Calculated properties

cubic Zr3ScN4 (space group Pm-3m)
functional: GGA-PBEsol
shear modulus: 172 GPa
modulus of elasticity: 423 GPa

cubic AcP (space group Fm-3m)
functional: r²SCAN
shear modulus: 44.4 GPa
modulus of elasticity: 110 GPa